We ran rev-vdW-DF2 on 3-atom Fe cluster supported on α-cristobalite SiO2(101) with a single-silanol density of 4.9 nm⁻² (lowest-energy structure found, unreacted with the surface) (remark: the same calculation in r2SCAN+rVV10 missed its lab check; rests on an intact structure that is metastable against reacting with the surface) and found that its average adatom–adatom binding energy per atom of the cluster, isolated-adatom reference (positive = attractive) is 1.43 eV, its excess energy per atom relative to the bulk metal is 2.95 eV and its binding energy per atom relative to free atoms (positive = bound) is 2.08 eV.